{"compound": "untwisted (0°) bilayer HfSe2 in the AbC BcA registry", "system": "bottom-up stacking notation, uppercase anions", "method": "HSE06 on r2SCAN+rVV10 geometries", "remark": "not checked against measurements", "E_VBM(Γ) − E_vac (top side) [eV]": -6.061, "wavefunction weight on layer 1 from the bottom at the valence band edge E_v [%]": 50, "wavefunction weight on layer 2 from the bottom at the valence band edge E_v [%]": 50, "CBM at M vs. vacuum (top surface) [eV]": -4.906, "CBM weight on layer 1 from the bottom [%]": 50, "CBM weight on layer 2 from the bottom [%]": 50}
{"compound": "ML ZrSe2/ML In2S3 vdW heterostructure (In2S3 in the polar α-In2Se3 phase)", "system": "1×1 on 1×1 unit cells, mismatch taken up by the polar layer, its dipole directed away from ZrSe2, which is on the side with sixfold coordination", "method": "optB86b-vdW", "remark": "not checked against measurements; rough, as the gap is nearly or fully closed", "valence band edge E_v relative to the vacuum above the top surface [eV]": -5.714, "conduction band minimum relative to the top vacuum level [eV]": -5.623}
{"compound": "5-layer-thick WSe2 film stacked AbA-CaC-AcA-CbC-BcB", "system": "bottom-up stacking notation, uppercase anions", "method": "rev-vdW-DF2 with spin-orbit coupling", "remark": "not checked against measurements", "E_VBM(Γ) − E_vac (top side) [eV]": -5.065, "wavefunction weight on layer 1 from the bottom at the valence band edge E_v [%]": 4, "wavefunction weight on layer 2 from the bottom at the valence band edge E_v [%]": 16, "wavefunction weight on layer 3 from the bottom at the valence band edge E_v [%]": 32, "wavefunction weight on layer 4 from the bottom at the valence band edge E_v [%]": 38, "wavefunction weight on layer 5 from the bottom at the valence band edge E_v [%]": 10}
{"compound": "an antiparallel bilayer of CdBr2 on InSe in AbbA BaC stacking", "system": "sites lettered from the bottom, anions in capitals, strained to a common lattice", "method": "rev-vdW-DF2", "remark": "not checked against measurements", "valence band edge E_v relative to the vacuum above the top surface [eV]": -6.100, "conduction band minimum relative to the top vacuum level [eV]": -4.670}
{"compound": "6-layer MoSe2 slab with the stacking sequence AbA BcB AbA BcB AbA BcB", "system": "bottom-up stacking notation, uppercase anions", "method": "r2SCAN+rVV10", "remark": "not checked against measurements", "E_VBM(Γ) − E_vac (top side) [eV]": -5.238, "wavefunction weight on layer 1 from the bottom at the valence band edge E_v [%]": 3, "wavefunction weight on layer 2 from the bottom at the valence band edge E_v [%]": 18, "wavefunction weight on layer 3 from the bottom at the valence band edge E_v [%]": 29, "wavefunction weight on layer 4 from the bottom at the valence band edge E_v [%]": 31, "wavefunction weight on layer 5 from the bottom at the valence band edge E_v [%]": 16}
{"compound": "ML BN/ML Ga2Se3 vdW heterostructure (Ga2Se3 in the polar α-In2Se3 phase)", "system": "√7×√7 on √3×√3 cells, rotated by 11°, the polar layer strained to fit, the polar layer's dipole away from BN, which lies on its sixfold side", "method": "rev-vdW-DF2", "remark": "not checked against measurements", "valence band edge E_v relative to the vacuum above the top surface [eV]": -5.996, "conduction band minimum relative to the top vacuum level [eV]": -5.134}
{"compound": "1L-WSe2/1L-MoSe2/1L-WSe2 (AbA CaC AcA from the bottom)", "system": "stacking sequence read from the bottom up, capital letters denote anions, lattice-matched by strain", "method": "DFT-LDA", "remark": "not checked against measurements", "valence band edge E_v relative to the vacuum above the top surface [eV]": -5.148, "conduction band minimum relative to the top vacuum level [eV]": -4.153}
{"compound": "a 5-layer stack of MoS2 in AbA BaB AcA BaB AbA stacking", "system": "sites lettered from the bottom, anions in capitals", "method": "rev-vdW-DF2", "remark": "not checked against measurements", "valence band edge E_v relative to the vacuum above the top surface [eV]": -5.503, "conduction band minimum relative to the top vacuum level [eV]": -4.570}
{"compound": "parallel heterobilayer of HfSe2 on GaSe with AbbA BcA stacking", "system": "stacking sequence read from the bottom up, capital letters denote anions, lattice-matched by strain", "method": "rev-vdW-DF2 with spin-orbit coupling", "remark": "not checked against measurements", "E_VBM(Γ) − E_vac (top side) [eV]": -5.555, "wavefunction weight on layer 1 from the bottom at the valence band edge E_v [%]": 1, "wavefunction weight on layer 2 from the bottom at the valence band edge E_v [%]": 99, "CBM at M vs. vacuum (top surface) [eV]": -5.168, "CBM weight on layer 1 from the bottom [%]": 1, "CBM weight on layer 2 from the bottom [%]": 99}
{"compound": "a bilayer of MoSSe (S-Mo-Se from the bottom) on WSe2 in AbA CbC stacking", "system": "sites lettered from the bottom, anions in capitals, strained to a common lattice", "method": "HSE06 on r2SCAN+rVV10 geometries", "remark": "not checked against measurements", "VBM at K relative to the vacuum level above [eV]": -4.759, "wavefunction weight on layer 1 from the bottom at the valence band edge E_v [%]": 100, "wavefunction weight on layer 2 from the bottom at the valence band edge E_v [%]": 0.00, "energy of the conduction band bottom at K with the top-side vacuum level set to zero [eV]": -3.819, "CBM weight on layer 1 from the bottom [%]": 0.00, "CBM weight on layer 2 from the bottom [%]": 100}
{"compound": "two-layer InSe in parallel orientation (lower layer AbbA, upper layer BccB)", "system": "-4% equibiaxial strain, bottom-up stacking notation, uppercase anions", "method": "rev-vdW-DF2 with spin-orbit coupling", "remark": "not checked against measurements", "E_v relative to the top-surface vacuum level (maximum at k = 0.17 × ΓM from Γ) [eV]": -5.993, "wavefunction weight on layer 1 from the bottom at the valence band edge E_v [%]": 45, "wavefunction weight on layer 2 from the bottom at the valence band edge E_v [%]": 55, "CBM energy at the Γ point referenced to the top-surface vacuum level [eV]": -4.491, "CBM weight on layer 1 from the bottom [%]": 50, "CBM weight on layer 2 from the bottom [%]": 50}
{"compound": "antiparallel bilayer SnS2 with AbC AcB stacking", "system": "compressed along the stacking direction at 8 GPa, stacking written bottom first, anions in caps", "method": "rev-vdW-DF2", "remark": "not checked against measurements", "valence band edge E_v relative to the vacuum above the top surface [eV]": -6.477, "conduction band minimum relative to the top vacuum level [eV]": -5.451}